antipolar orthorhombic (Pbca) Hf0.5Zr0.5O2 with Y on 3.12% of the cation sites and Ta on 3.12% of the cation sites, stress-free, one quasi-random Hf15Zr15YTaO64 cell by DFT-LDA (remark: not checked against measurements) -> total energy relative to the ferroelectric orthorhombic phase (Pca21) -16.3 meV per formula unit